Ru(0001) slab with H adatoms in threefold fcc sites at full monolayer coverage, surface Ru atom (bonded to 2 H and 9 Ru; level with the adsorbate-free surface's top heavy atom) beside intact adsorbed Hf(NMe2)4, coverage 0.99 per nm² by r²SCAN ΔSCF on r²SCAN+rVV10 geometries (remark: its lab check passed, but had no case like this; partly dissociated, with a bond stretched by over 18%; a bond of the surface opens) => E_B(Ru 3d5/2) (E_F = 0, calibrated to one experimental line) 279.70 eV, ΔBE(Ru 3d5/2) vs. the substrate peak -0.29 eV, initial-state contribution to the Ru 3d5/2 core-level shift relative to the substrate peak -0.24 eV, final-state (screening) contribution to the Ru 3d5/2 binding energy shift from the substrate line -0.05 eV